Calculated properties

With harmonic transition-state theory on RPBE//rev-vdW-DF2, we obtain for surface decomposition of CH3CHCH* to CH2CHCH* + H* on the Si termination of TiSi2(111) in the C54 phase a decadic logarithm of the forward rate coefficient in s⁻¹ at 200 °C of -1.3, a decadic logarithm of the forward rate coefficient in s⁻¹ at 300 °C of 1.1, a decadic logarithm of the forward rate coefficient in s⁻¹ at 400 °C of 2.8 and a log10 of the reverse rate constant in s⁻¹ at 300 °C, per site at unit coverages of 3.8.
With harmonic transition-state theory on r2SCAN+rVV10//rev-vdW-DF2, we obtain for the H-elimination step SiH3OCH(CH2N(CH3)2)(CH3)(ad) → SiH2OCH(CH2N(CH3)2)(CH3)(ad) + H(ad) on the Ni/Si termination of NiSi(111) (remark: the same calculation in rev-vdW-DF2 missed its lab check on barriers; the saddle has no imaginary mode on a rigid slab; it probably has a faster way to split; DFT didn't follow the whole path) a decadic logarithm of the forward rate coefficient in s⁻¹ at 200 °C of 3.1, a decadic logarithm of the forward rate coefficient in s⁻¹ at 300 °C of 4.8, a decadic logarithm of the forward rate coefficient in s⁻¹ at 400 °C of 6.0, a log10 of the reverse rate constant in s⁻¹ at 300 °C, per site at unit coverages of -5.7 and a log10 of the probability of reaction per surface impingement from the gas at 300 °C of -2.5.
Calculations on Cl in place of one Mo atom 4.6 Å below the Mo(100) surface with r2SCAN+rVV10 on rescaled rev-vdW-DF2 geometries (remark: the same calculation in rev-vdW-DF2 missed its lab check on pure metals) yield a substitution energy of Cl for Mo (Cl referenced to gas-phase HCl minus ½ H2, Mo to solid Mo) of 4.48 eV.
Calculations on the reaction Al(CH3CH(CH2)CH3)3I* + TiI3* → Al(CH3CH(CH2)CH3)2I* + Ti(CH3CH(CH2)CH3)I3* on Al-terminated γ-TiAl(110) with harmonic transition-state theory on RPBE//rev-vdW-DF2 (remark: may include the slab's own magnetism) yield a log10 of the forward reaction rate per site in s⁻¹ at unit coverages and 200 °C of -6.9, a log10 of the forward reaction rate per site in s⁻¹ at unit coverages and 300 °C of -3.6, a log10 of the forward reaction rate per site in s⁻¹ at unit coverages and 400 °C of -1.3 and a log10 of the reverse rate constant in s⁻¹ at 300 °C, per site at unit coverages of -0.3.
With LC-ωPBE-D3(BJ)/SMD//B3LYP-D4, we obtain for the aqueous cleavage of the Ge-Si bond of Ge(OH)2F-SiH3 (a cluster model of SiGe) by water (3 further explicit waters, in pure water, associative path) (remark: this method missed its lab check; ωB97M-V's barriers for Ge and SiGe are far above those from measured etch rates) a largest free energy barrier at 25 °C measured from the reactants or any preceding minimum of 194.3 kJ mol⁻¹ and a base-10 logarithm of the per-bond Eyring rate (s⁻¹) in neat water at 25 °C of -21.3.
Calculations on lone nickel atom on a free-standing one-layer 1T-HfSe2 membrane with two Se vacancies, one in each face and as near each other as possible with r2SCAN+rVV10 (remark: not checked against measurements; the empty opening is metastable) yield a penetration barrier through the sheet from the landing site of 1.19 eV.
Calculations on one Mg atom on free-standing pristine monolayer 1T-SnS2 with rev-vdW-DF2 on r2SCAN+rVV10 geometries (remark: the same calculation in r2SCAN+rVV10 missed its lab check; may not be converged) yield an energy of the transition state for crossing the sheet, with the free atom as zero of 0.74 eV.
With ωB97M-V/SMD//B3LYP-D4, we obtain for H2O + Si(OH)3(OGe(OH)3) → Si(OH)4 + Ge(OH)4 (in water) (undissociated species, c = 1 mol/L, pure H2O as implicit solvent only) (remark: checked against only a few measurements) a Gibbs free energy change for the reaction at 25 °C of -4.6 kJ mol⁻¹ and a ΔE_rxn (electronic) of 15.2 kJ mol⁻¹.
With B3LYP-D4/C-PCM with 12 explicit outer waters, we obtain for aqueous [TaCl(OH)4(H2O)] (octahedral, singlet) an average bond distance r(Ta–Cl) of 2.537 Å, a mean bond length ⟨Ta–OH⟩ of 1.937 Å, a Ta–water bond distance (avg.) of 2.220 Å, a number of solute–H···OH₂ hydrogen bonds to the outer waters of 6 and a number of H-bonds accepted by the solute from the outer waters of 4.
Calculations on Pca2₁ ZrO2 with 12.5% Y on cation sites and 6.25% F on anion sites (stress-free, one SQS (Zr28Y4O60F4), homogeneous switching, polar layers become spacers and spacers become polar) with r2SCAN+rVV10 (remark: not checked against measurements) yield an activation barrier for ferroelectric switching of 78.2 meV per formula unit, a relative energy of the reversed state (initial state = 0, dopants not redistributed) of 63.8 meV per formula unit and a spontaneous polarization Ps (half the switched charge along c) of 48.5 μC cm⁻².
With rev-vdW-DF2, we obtain for the reaction Sc(acac)* + H* → Sc* + Hacac* on Sc/Si-terminated ScSi(010) (axes c < a < b) (Hacac: acetylacetone (enol), acac: acetylacetonate) (remark: the program warned about an electronic state; the saddle is only one stage's, and another may be higher; DFT didn't follow the whole path) a d(Sc–O) at the transition state for the bond being cleaved of 2.96 Å, a dTS(O-H), forming bond of 1.02 Å, an imaginary frequency of the transition state (magnitude, rigid slab) of 59 1/cm, a q_ads(TS), net Bader charge of -1.05 e and a ZPE(TS) − ZPE(reactant state) of 0.06 eV.
With r2SCAN+rVV10, we obtain for the reaction O-H* + Ru(EtCp)(dmpd) → O-Ru(EtCp)* + Hdmpd (Ru(EtCp)(dmpd) = (2,4-dimethylpentadienyl)(ethylcyclopentadienyl)ruthenium) at a full inhibitor layer of (dimethylamino)trimethylsilane (bound by SiMe3(NMe2) + H* → SiC3H9* + C2H7N; 2.8 per nm²) on amorphous SiO2 with 4.1 OH/nm² (1.45 nm² surface unit cell) (remark: not checked against measurements; one patch of a glass that a learned potential made; the slab has a lower form) a final-state energy with products adsorbed, relative to reactants at infinite separation of 1.54 eV and an E(separated products) − E(separated reactants) of 1.42 eV.